Simulation summary

Within G0W0@ωB97X-D3(BJ)//ωB97X-D3(BJ), gaseous CoCp(CO)(thf) (name: carbonyl(cyclopentadienyl)(tetrahydrofuran)cobalt) (remark: not checked against measurements; a ground state's spin is unsure) is found to have an ionization energy of occupied level 37, counted from the highest, degenerate levels grouped of 26.2 eV, an ionization energy of occupied level 38, counted from the highest, degenerate levels grouped of 32.5 eV and an ionization energy of occupied level 39, counted from the highest, degenerate levels grouped of 33.9 eV.

Within G0W0@ωB97X-D3(BJ)//ωB97X-D3(BJ), gaseous Ni(OH)(hfac) (name: (hexafluoroacetylacetonato)(hydroxo)nickel) (remark: not checked against measurements) is found to have an ionization energy of occupied level 37, counted from the highest, degenerate levels grouped of 19.1 eV, an ionization energy of occupied level 38, counted from the highest, degenerate levels grouped of 20.8 eV, an ionization energy of occupied level 39, counted from the highest, degenerate levels grouped of 21.5 eV, an ionization energy of occupied level 40, counted from the highest, degenerate levels grouped of 22.5 eV, an ionization energy of occupied level 41, counted from the highest, degenerate levels grouped of 24.2 eV and an ionization energy of occupied level 42, counted from the highest, degenerate levels grouped of 25.1 eV.